DFT (r2SCAN) predicts that an O atom (bonded to 2 In and 1 Zn; to 2 In and 2 Zn without the defect; 3.47 Å from the defect) at interstitial H (charge -1; as a hydroxyl; nearest metals Ga at 2.4 Å, Zn at 2.5 Å, Zn at 2.5 Å, Zn at 2.7 Å and Ga at 2.7 Å) in amorphous indium gallium zinc oxide with an atomic ratio of In:Ga:Zn = 1:3:2 (remark: such values missed their lab check; a learned potential made the glass; metals trap two of the electrons, and in HSE06 such forms are almost never as stable as charge +1; includes a lasting rearrangement of the glass) has a ¹⁷O quadrupole coupling constant (C_Q) of 4.04 MHz and an EFG asymmetry parameter η of 0.38.
HSE06 on r2SCAN geometries predicts that an O atom (bonded to 3 Ga; 2.88 Å from the defect) at an O vacancy (charge +2; the missing O was bonded to 1 In and 2 Ga; nearest metals In at 1.8 Å, Ga at 2.1 Å, Ga at 2.9 Å, Zn at 3.2 Å and Ga at 3.3 Å) in amorphous indium gallium zinc oxide with an atomic ratio of In:Ga:Zn = 1:2:1 (remark: such values missed their lab check; a learned potential made the glass) has a ¹⁷O quadrupole coupling constant (C_Q) of 3.47 MHz.